* HCOOH* dissociation to CHOH* and O* on the Ru(0001) surface at a Cp precoverage of 1.9 nm⁻², in-plane cell area 1.59 nm²: harmonic transition-state theory on RPBE//rev-vdW-DF2 log10 of the forward rate constant in s⁻¹ (200 °C) 1.8, log10 of the forward rate constant in s⁻¹ (300 °C) 3.6, log10 of the forward rate constant in s⁻¹ (400 °C) 4.9
* conversion of surface-bound cyclo[C(CHO)CHCHCHCH] to cyclo[C(CO)CHCHCHCH] by O adatoms, with OH* as co-product, on Ir(100): harmonic transition-state theory on optB88-vdW//rev-vdW-DF2 (remark: the same calculation in rev-vdW-DF2 missed its lab check on barriers) log10 of the forward rate constant in s⁻¹ (200 °C, per site at unit coverages) 5.7, log10 of the forward rate constant in s⁻¹ (300 °C, per site at unit coverages) 6.9, log10 of the forward rate constant in s⁻¹ (400 °C, per site at unit coverages) 7.8, log10 of the backward rate constant in s⁻¹ (300 °C, per site at unit coverages) 4.7
* hfac* + O* → CF3C(O)CC(CF3)O* + OH* over the (100) facet of Rh, hfac: hexafluoroacetylacetonate: harmonic transition-state theory on optB88-vdW//rev-vdW-DF2 (remark: the same calculation in rev-vdW-DF2 missed its lab check on barriers; the barrier may be too low, as DFT didn't follow the whole path) log10 of the forward rate constant in s⁻¹ (200 °C, per site at unit coverages) 0.8, log10 of the forward rate constant in s⁻¹ (300 °C, per site at unit coverages) 2.9, log10 of the forward rate constant in s⁻¹ (400 °C, per site at unit coverages) 4.3, log10 of the backward rate constant in s⁻¹ (300 °C, per site at unit coverages) 0.7